Calculated properties

| formula | space group | theory | remark | formation energy from the elements [eV/atom] |
|---|---|---|---|---|
| AsGaNi₂ | No. 26 | GGA-PBEsol | doubtful: it includes the strain energy of another functional's geometry | -0.32 |
| GaInN₂ | No. 8 | GGA-PBEsol | - | -0.24 |
| Hf3ZrO8 | P1 | MACE-MPA-0 (machine-learned potential) | - | -3.66 |
| SSeTe₂Zn₄ | No. 111 | GGA-PBE | - | -0.60 |
| GeBiTe2 | R-3m | BLYP | doubtful: it includes the strain energy of another functional's geometry | 0.14 |
| Ge₃Ni₂Pt₄ | No. 38 | SevenNet-l3i5 (machine-learned potential) | - | -0.34 |
| Ti3SnO8 | R-3 | GGA-PBE | - | -2.48 |
| HfS₄V | No. 10 | MACE-MPA-0 (machine-learned potential) | doubtful: it includes the strain energy of another functional's geometry | -1.14 |
| Hf₂O₁₆Si₄SnZr | No. 71 | optB86b-vdW | doubtful: it includes the strain energy of another functional's geometry | -2.90 |
| Ge₄Si₄TaW₃ | No. 8 | GGA-PBEsol | - | -0.27 |
| Ge₈S₄Se₃Te | No. 8 | LDA | doubtful: it includes the strain energy of another functional's geometry | -0.25 |
| Ba₂O₆SnZr | No. 225 | GGA-PBE | - | -2.75 |
| In₆SSe₅ | No. 8 | PBE+D3(BJ) | - | -0.50 |
| C₅Hf₂Ti₆ | No. 166 | revTPSS | doubtful: it includes the strain energy of another functional's geometry | -0.86 |
| MoN₂Ti | No. 187 | r²SCAN | doubtful: it includes the strain energy of another functional's geometry | -1.19 |
| NbNiSi | No. 216 | PET-OMat-S (machine-learned potential) | - | -0.38 |